r2SCAN predicts that Cd₃Mg₂Se₅ [I4̄m2] has a NLO coefficient d_powder of 12.8 pm/V, a maximum SHG coefficient d for parallel pump and harmonic polarizations of 17.5 pm/V and a Miller's delta of 0.150 pm/V.

r2SCAN predicts that Ag₂SrSiSeS₃ [P1] has a NLO coefficient d_powder of 4.02 pm/V, a maximum SHG coefficient d for parallel pump and harmonic polarizations of 7.38 pm/V and a Miller's delta of 0.033 pm/V.

r2SCAN predicts that Zn₂TeS [P4̄m2] has a NLO coefficient d_powder of 19.5 pm/V, a maximum SHG coefficient d for parallel pump and harmonic polarizations of 26.7 pm/V and a Miller's delta of 0.104 pm/V.

r2SCAN predicts that La3BiO4Se3 [Amm2] has a NLO coefficient d_powder of 35.2 pm/V, a maximum SHG coefficient d for parallel pump and harmonic polarizations of 59.3 pm/V and a Miller's delta of 0.113 pm/V.

r2SCAN predicts that BiYO₃ [R3c] has a NLO coefficient d_powder of 9.32 pm/V, a maximum SHG coefficient d for parallel pump and harmonic polarizations of 12.4 pm/V and a Miller's delta of 0.160 pm/V.

r2SCAN gives BaCu2F8 [C2] a NLO coefficient d_powder of 8.71 pm/V, a maximum SHG coefficient d for parallel pump and harmonic polarizations of 20.4 pm/V and a Miller's delta of 0.555 pm/V.

r2SCAN gives SrAsO₃ [P1] a NLO coefficient d_powder of 1.86 pm/V, a maximum SHG coefficient d for parallel pump and harmonic polarizations of 3.69 pm/V and a Miller's delta of 0.236 pm/V.

r2SCAN gives BeCd₄Se₅ [I4̄] a NLO coefficient d_powder of 19.8 pm/V, a maximum SHG coefficient d for parallel pump and harmonic polarizations of 27.1 pm/V and a Miller's delta of 0.128 pm/V.

r2SCAN gives VTaMgO₆ [P4₂nm] a NLO coefficient d_powder of 13.7 pm/V, a maximum SHG coefficient d for parallel pump and harmonic polarizations of 16.3 pm/V and a Miller's delta of 0.068 pm/V.

r2SCAN gives stillwellite-type strontium borophosphate a NLO coefficient d_powder of 0.07 pm/V, a maximum SHG coefficient d for parallel pump and harmonic polarizations of 0.11 pm/V and a Miller's delta of 0.014 pm/V.

r2SCAN gives ZnCaSrAs₂ [Cmc2₁] a NLO coefficient d_powder of 8.42 pm/V, a maximum SHG coefficient d for parallel pump and harmonic polarizations of 15.5 pm/V and a Miller's delta of 0.016 pm/V.

r2SCAN predicts that Al₄CdAs₄Se [R3m] has a NLO coefficient d_powder of 25.2 pm/V, a maximum SHG coefficient d for parallel pump and harmonic polarizations of 37.7 pm/V and a Miller's delta of 0.076 pm/V.

r2SCAN gives SnTaNbO6 [Cm] a NLO coefficient d_powder of 3.17 pm/V, a maximum SHG coefficient d for parallel pump and harmonic polarizations of 5.34 pm/V and a Miller's delta of 0.058 pm/V.

r2SCAN predicts that ZrCa₂F₈ [I4̄2m] has a NLO coefficient d_powder of 0.04 pm/V, a maximum SHG coefficient d for parallel pump and harmonic polarizations of 0.06 pm/V and a Miller's delta of 0.021 pm/V.

r2SCAN predicts that CdCu₂SiTeS₃ [Cm] has a NLO coefficient d_powder of 27.3 pm/V, a maximum SHG coefficient d for parallel pump and harmonic polarizations of 61.1 pm/V and a Miller's delta of 0.089 pm/V.

r2SCAN predicts that rubidium triborate [P2₁2₁2₁] has a NLO coefficient d_powder of 0.07 pm/V, a maximum SHG coefficient d for parallel pump and harmonic polarizations of 0.09 pm/V and a Miller's delta of 0.029 pm/V.